DFT results

With ωB97M(2)//PBE0-D3(BJ), we obtain for the gas-phase reaction InMe2Cl + NH3 → InMeCl(NH2) + CH4 (remark: not checked against measurements; the barrier from the reactants' complex may be much higher) an activation enthalpy at 298 K (one step, from separated reactants) of 87.1 kJ/mol.
Calculations on the gas-phase reaction Ge(NMe2)4 + NH3 → Ge(NH2)(NMe2)3 + HNMe2 with CCSD(T)//PBE0-D3(BJ) (remark: not checked against measurements; the barrier from the reactants' complex may be much higher) yield an activation enthalpy at 298 K (one step, from separated reactants) of 128.1 kJ/mol.
Calculations on the gas-phase oxidative addition Mo(C6H6)(CO)2 + NH3 → MoH(C6H6)(NH2)(CO)2 with ωB97M-V//ωB97X-D3(BJ) (remark: this method missed its lab check on activation energies) yield an activation enthalpy at 298 K (from separated reactants, singlet path) of 43.0 kJ/mol.
Calculations on the gas-phase reaction PH2(OEt) → PH2(OH) + C2H4 with CCSD(T)//PBE0-D3(BJ) (remark: not checked against measurements) yield an activation enthalpy at 298 K (one step) of 265.6 kJ/mol.